Calculated properties

[DFT (PBEsol)] HfC in P63mc (remark: without LO-TO splitting): highest optical phonon frequency at Γ = 665 cm⁻¹
[SevenNet-l3i5 (machine-learned potential)] MgSnO2 in Imma, Imm2 ordered phase: relative energy E_rel (reference: Imma ordering) = 0.000 meV per atom
[DFT (PBE)] In4PAs2Sb in R3m: lattice parameter along the a axis = 4.413 angstrom, c-axis lattice parameter = 43.36 angstrom, density ρ = 5.191 g/cc, average nearest-neighbor distance = 2.668 angstrom, distance from phosphorus to the closest atom in its first coordination shell = 2.577 angstrom, longest P bond length in the first coordination shell = 2.660 angstrom
[DFT (PBE)] Ga2AlN3 in P3m1, 6 GPa: atomic volume = 11 Å³ per atom
[r2SCAN+D3(BJ)-ATM] InGaS3 in R32: directionally averaged hole effective mass (harmonic mean) = 0.656 m₀
[DFT (r2SCAN)] Al6N5P in P3m1, biaxially strained by +2% in the (0001) plane: atomic volume = 12 Å³ per atom
[DFT (PBE)] ScGaO3 in C2/m: me* = 1.15 m₀
[DFT (PBEsol)] K2TlInO2Se2 in Pmm2, +2.4% shear strain between [100] and [001]: theoretical VBM–CBM gap = 0.0 eV
[DFT (r2SCAN)] IrNiGeSi in Pmc21: average DOS within approximately ±0.2 eV of the Fermi level = 0.320 states/eV per atom
[DFT (PBE)] InGa3Al2P6 in Pm, +1.5% uniaxial strain along [010] (remark: doubtful): directionally averaged hole effective mass (harmonic mean) = 0.250 m₀
[rev-vdW-DF2] TaWS4 in P-6m2, in the TaWSe4 lattice: average DOS within approximately ±0.2 eV of the Fermi level = 0.423 states/eV per atom
[DFT (PBEsol)] Ni2PdIn3 in Cmmm, +1% biaxial strain in the (001) plane: atomic volume = 18 Å³ per atom